When Sn5S3Se7 (Cm) (+2.25% shear strain between [010] and [100]) is calculated with PBE+D3(BJ), the average distance from each atom to its closest neighbor is 2.653 Å, the shortest bond length from Se to its first coordination sphere is 2.694 Å and the maximum distance from Se to its first-shell neighbors is 2.748 Å.
We ran DFT-r2SCAN on a two-dimensional crystal of La$_2$GeBr$_2$ (in-plane ε$_{xx}$ = ε$_{yy}$ = +1.6%) and found that its average distance from each atom to its closest neighbor is 3.105 Å, its separation of the outermost nuclei along the surface normal is 6.836 Å, its shortest bond length from Br to its first coordination sphere is 3.122 Å and its maximum distance from Br to its first-shell neighbors is 3.122 Å.